Calculated properties

r2SCAN+rVV10 gives the band of the bend of OH bonded to Si (3 modes per cell) at the reacting site before the step O-H* + HfCl4 → O-HfCl3* + HCl on β-Si3N4(0001) with 6.0 OH and 6.0 NH per nm² (1.5 nm² cell) (remark: such values missed their lab check in r2SCAN+rVV10) a harmonic wavenumber of the band's lowest mode of 982 cm-1, a harmonic wavenumber of the band's highest mode of 1002 cm-1, a harmonic wavenumber (as seen by a field normal to the surface) of 998 cm-1 and a harmonic wavenumber (as seen by a field parallel to the surface) of 986 cm-1.
r2SCAN+rVV10 gives the band of the antisymmetric deformation of CH3 bonded to In (4 modes per cell) at the reacting site after the step O-SiMe3* + InMe3 → O-InMe2* + SiMe4 (earlier: SiMe3(NMe2) binds at O-H and loses NMe2 as HNMe2) on SiO2(101) (α-cristobalite, 4.9 single silanols/nm²) (1.6 nm² surface cell) (remark: such values missed their lab check in r2SCAN+rVV10; the product may have lower forms) a harmonic wavenumber of the band's lowest mode of 1440 cm-1 and a harmonic wavenumber of the band's highest mode of 1452 cm-1.